Calculated properties

We ran ωB97X-D3(BJ) on the transition state of the gas-phase protolysis AlH(CH3)2 + H2O2 → Al(CH3)2(OOH) + H2 (singlet path) and found that its breaking aluminum–hydrogen bond distance is 1.78 Å, its Mayer bond order (MBO) of the Al–H bond being broken is 0.54, its breaking hydrogen–oxygen bond distance is 1.21 Å, its Mayer bond order (MBO) of the H–O bond being broken is 0.43, its r_Al–O (forming bond) is 1.95 Å and its Al–O Mayer bond order (forming bond) is 0.58.
We ran PBEsol on GaAs in F-43m (in shear on (001) along [100], other stresses relaxed) and found that its τ_true at shear strain γ = 1.4% is 0.78 GPa, its τ_true at shear strain γ = 3.5% is 1.92 GPa, its τ_true at shear strain γ = 7% is 3.80 GPa, its τ_true at shear strain γ = 10.5% is 5.60 GPa, its τ_true at shear strain γ = 14% is 7.31 GPa and its τ_true at shear strain γ = 17.5% is 8.60 GPa.
We ran r2SCAN on a freestanding 1.89 nm (111) film of Al3Sc in Pm-3m (8 atomic layers, with 3.5 N atoms/nm² adsorbed in an ordered layer on the top face) and found that its N height above the topmost atom of the film is 0.62 Å, its shortest N–Al adsorbate–substrate distance is 1.82 Å and its shortest N–Sc adsorbate–substrate distance is 1.98 Å.
When an N atom (bonded to 2 C and Si, and to Hf of the surface) of intact adsorbed SiMe3(NMe2) on amorphous HfO2 bearing 6.7 OH groups per square nanometer (coverage 0.84 per nm²) is calculated with r2SCAN on r2SCAN+rVV10 geometries (remark: one small patch, and a learned potential made the glass), the N Bader charge (ground state) is -1.48 e, the final-state Bader charge of N, including the core-hole charge is -1.31 e and the Bader electron gain ΔN of the adsorbate in response to core ionization (overestimates the transferred charge) is 0.13.
We ran r2SCAN+rVV10 on an adatom of O on free-standing monolayer GeSe (puckered) (remark: one charge is never the lowest in HSE06 (negative U); an unsure charge correction; such values missed their lab check) and found that its E(-/2-) - E_VBM is 1.11 eV, its E_CBM - E(-/2-) is 0.50 eV and its vacuum-referenced (-1/-2) charge transition level is -3.88 eV.
When the surface reaction BH2Cl_ads → BH2_ads + Cl_ads on single-crystal Mo(321) is calculated with harmonic transition-state theory on r2SCAN+rVV10//rev-vdW-DF2 (remark: the same calculation in rev-vdW-DF2 missed its lab check on barriers), the log10 of the rate constant of the forward reaction in s⁻¹ at 200 °C is 12.7, the log10 of the rate constant of the forward reaction in s⁻¹ at 300 °C is 12.7, the log10 of the rate constant of the forward reaction in s⁻¹ at 400 °C is 12.8, the lg(k_rev/s⁻¹) at 300 °C, site-normalised, unit coverages is -2.6 and the log10 of the reactive sticking probability at 300 °C is 0.0.
When the complex formed by nitrogen at the oxygen position and a vacant oxygen site (NO–VO) in wurtzite ZnO (charge 0, spin 1/2, about Cs symmetry, nucleus: Zn with 1 N at 1.87 Å and 2 O at 1.96 Å, 3.39 Å from the atom with the most spin) is calculated with DD-PBE0 on HSE06 geometries (remark: this charge is never the stable one), the quadrupole coupling constant of ⁶⁷Zn is 54.2 MHz and the net unpaired spin inside the atomic Voronoi polyhedron is 0.077 electrons.
When gaseous AlH2(CF3) (name: dihydrido(trifluoromethyl)aluminium) is calculated with ωB97X-D3(BJ), the zero-point energy is 0.729 eV, the lowest harmonic vibrational wavenumber is 87 1/cm and the highest vibrational frequency in the harmonic approximation is 2006 1/cm.
When Ni4 cluster adsorbed on monolayer MoS2 (lowest form found, unreacted with the surface) is calculated with HSE06+D3(BJ)//r2SCAN+rVV10 (remark: the same calculation in r2SCAN+rVV10 missed its lab check), the cohesive energy per atom of the adsorbed cluster, including its bonding to the surface, vs. free atoms (positive = bound) is 2.50 eV and the energy to split into supported clusters of 2 and 2 atoms is 0.24 eV.
We ran r2SCAN on a Zn atom (neighbours O at 1.88, 1.90 and 1.90 Å; nearest metal Zn at 2.90 Å; 2.54 Å from the defect) at an O vacancy (charge +2; the missing O was bonded to 2 In and 2 Zn; nearest metals In at 2.4 Å, Zn at 2.5 Å, Zn at 2.5 Å, In at 2.7 Å and Zn at 3.0 Å) in amorphous In-Ga-Zn-O (In:Ga:Zn = 5:1:3) (remark: such values missed their lab check; a learned potential made the glass) and found that its ⁶⁷Zn NMR quadrupolar coupling parameter C_Q is 56.2 MHz and its quadrupolar asymmetry is 0.05.
We ran B2GP-PLYP-D3(BJ)//ωB97X-D3(BJ) on the gas-phase dissociative electron attachment e⁻ + PtCl2(CO) → PtCl(CO) + Cl⁻ (remark: not checked against measurements) and found that its 0 K thermochemical limit for the reaction is -0.97 eV.
When the gas-phase reaction Al(iBu)3 → AlH(iBu)2 + Me2C=CH2 is calculated with r2SCAN-D4//PBE0-D3(BJ) (remark: not checked against measurements), the heat of reaction at 298 K (ΔH, negative if exothermic) is 107.5 kJ mol⁻¹.